First-principles data

r2SCAN gives Mg3Co4Ge4 [I-43m] a formation energy per atom of -0.13 eV per atom.
r2SCAN gives ScGa2Al3 [P4/mmm] a formation energy per atom of -0.26 eV per atom.
PBE gives cubic CrRh2Zn [Fm-3m] an atomic volume of 13.6 A^3/atom.
r2SCAN gives NiThS2 [P3m1] a density of 7.17 g/cm^3, a ΔE vs. competing phases of 220 meV atom⁻¹ and a cohesive energy of 5.64 eV per atom.
r2SCAN+rVV10, from the Fermi surface gives γ2′-AuCd a mean free-carrier plasma frequency ωpl of 8.93 eV.
r2SCAN gives cubic Li2PdAl [F-43m] an electrical resistivity at 300 K of 7.6 μΩ cm.
r2SCAN predicts that tetragonal HgPb2 [I4/mmm] has a magnetic moment of 0.00 μ_B/atom.
PBEsol predicts that tetragonal Zr2SiSb3 [P-4m2] has an electron-phonon resistivity at 300 K along the direction of highest conductivity of 19.59 μΩ cm, a ρ_max/ρ_min over crystal directions of 4.99, an electron-phonon resistivity at 77 K in the Ziman approximation of 4.06 μΩ cm, a phonon-limited (1/ρ)(dρ/dT) at T = 300 K of 0.37 % per K, an electron mean free time in the Drude model at 300 K of 16.3 fs and a ħω_p (PBEsol) of 3.35 eV.
r2SCAN+rVV10 predicts that monoclinic divanadium pentoxide [C2/m] has a pressure coefficient of the mean refractive index of 34.66 10⁻³ per GPa, a largest stress-optical coefficient of 27.16 per TPa, a largest longitudinal-mode acousto-optic figure of merit of 88.1 10⁻¹⁵ s³/kg and a maximum n⁷p²/(ρv) for Brillouin scattering of 1465.1 10⁻⁹ m² s/kg.
r2SCAN+rVV10 gives cubic BaHg [Pm-3m] a magnetic moment of 0.00 μ_B/atom.
HSE06+D3 predicts that monoclinic CuScTe2 [P2/m] has an atomic volume of 24.1 A^3/atom.
r2SCAN predicts that hexagonal Os2B [P63/mmc] has a density of 18.69 g/cm^3, a ΔE vs. competing phases of 51 meV atom⁻¹, a cohesive energy of 7.60 eV per atom and a DOS(EF) of 0.40 per eV per atom.
HSE06 gives RbKSe [P4/nmm] a theoretical bandgap energy of 2.83 eV.
HSE06 gives PbFCl-type calcium hydride chloride [P4/nmm] a theoretical Eg^dir of 4.94 eV.
r2SCAN predicts that rhombohedral Sr4Pt4GeP3 [R3] has an electrical resistivity at 300 K of 227.6 μΩ cm.
r2SCAN gives cubic Tl2CuScBr6 [Fm-3m] an effective electron mass mn* in the direction of lowest mass of 2.833 m₀, a largest principal value of the conduction-band effective mass tensor of 2.833 m₀, an electron DOS mass of 6.961 m₀, an energy separation to the next conduction band at the CBM of 0.19 eV, an effective hole mass mh* along the direction of smallest mass of 1.627 m₀ and a largest principal effective mass of holes of 1.627 m₀.
r2SCAN predicts that CsCaCoH6 [F-43m] has a formation energy per atom of -0.28 eV per atom.
G₀W₀@r2SCAN predicts that CsGaSe2-mC16 [C2/c] has a theoretical smallest vertical QP gap minus fundamental QP gap (G₀W₀ without e–h interaction) of 0.03 eV.
PBEsol predicts that BaZnIn3 [I4mm] has an atomic volume of 26.5 A^3/atom.
r2SCAN gives orthorhombic Mg3Pt2AuH3 [Pmmm] an atomic volume of 12.2 A^3/atom.
r2SCAN, for one domain at 0 K predicts that TaNbB2O8 [I-4m2] has an absolute c-axis piezoelectric strain coefficient d33 of 0.0 pC/N.
PET-MAD, in a cluster expansion on structures that the potential relaxed and DFT didn't predicts that orthorhombic Ta6Cu4Ga3 [Pnma] (pair: Cu Ga) (remark: not scaled to DFT) has an energy of ordering from an MLFF-trained cluster expansion scaled to density functional theory of 20 meV atom⁻¹.
r2SCAN predicts that orthorhombic Zn2PN3 [Cmc21] has a high-frequency dielectric constant ε∞ (r2SCAN) of 5.03.
r2SCAN gives rhombohedral La2GeI2 [R-3m] (remark: or more) a largest principal value of the conduction-band effective mass tensor of 50 m₀.